Relaxed structures from a DFT study of the gas-phase reaction Hf(CH3)2Cp2 + Si(OH)(NH2)3 → Hf(OSi(NH2)3)(CH3)2Cp + CpH; second reactant: a molecular model of a silanol on nitride, surface modeled: silicon nitride

They can include metastable forms and fragments. Learned potentials proposed many of the starting structures.

A free molecule (7 C, 17 H, 1 Hf, 3 N, 1 O and 1 Si atoms, singlet), relaxed in ωB97X-D3(BJ):
30
pbc="F F F"
Hf -0.182 0.251 0.461
C -1.859 -1.167 1.054
H -2.757 -0.76 1.542
H -1.437 -1.933 1.737
H -2.209 -1.719 0.159
C 1.798 -0.132 1.516
H 1.669 -1.018 2.169
H 2.234 0.666 2.137
H 2.575 -0.412 0.777
C -1.919 2.059 0.627
H -2.894 1.858 0.183
C -1.537 1.773 1.967
H -2.168 1.314 2.727
C -0.191 2.158 2.128
H 0.403 2.05 3.035
C 0.267 2.685 0.888
H 1.274 3.049 0.681
C -0.812 2.65 -0.025
H -0.769 2.943 -1.073
N 0.546 -1.888 -0.435
H -0.171 -2.598 -0.357
H 1.406 -2.255 -0.048
Si 0.639 -1.08 -2.021
N 2.263 -1.239 -2.532
H 3.016 -1.074 -1.881
H 2.51 -0.902 -3.451
N -0.362 -1.734 -3.225
H -0.132 -2.547 -3.77
H -1.271 -1.353 -3.423
O 0.069 0.358 -1.549
